compound	space group	case	theory	result
In1 Nb1 O2 Te2	#4	uniaxial [001] strain of -2%	DFT (PBEsol)	mean atomic volume 20 Å³/atom
ordered Cd0.25Mg0.75S0.5Se0.5	#35	(001) biaxial strain, ε = +0.75%	PET-OMAD-S (machine-learned potential)	mean atomic volume 25 Å³/atom
C1 Ge1 Si3	#160	-	DFT-LDA	calculated band gap Eg 0.0 eV
Te4 V1 W1	-	two-dimensional crystal, in the TaWTe4 lattice	WC	average DOS within approximately ±0.2 eV of the Fermi level 0.446 states/eV per atom; spin polarization near the Fermi level -27.55 %; maximum local spin moment 1.082 μ_B
Fe6 Ge1 Pt1	#123	-	DFT (PBE)	magnetic moment 1.8 μ_B/atom
calcite-type zinc carbonate	-	-	GLLB-SC	calculated minimum vertical band gap 6.870 eV
ordered Cd0.6Zn0.4S0.6Se0.4	#8	uniaxial [001] strain of +2.25%	r2SCAN meta-GGA	first-shell Se bond distance (max.) 2.677 Å; mean strain normal to the load axis -0.649 %
PbHgS2	P-6m2	-	r²SCAN+rVV10	crystal density 6.095 g cm⁻³; mean nearest-neighbor separation 2.578 Å; a 4.159 Å; c-axis lattice parameter 17.16 Å; Hg-site bond length averaged over the 3 nearest neighbours 2.433 Å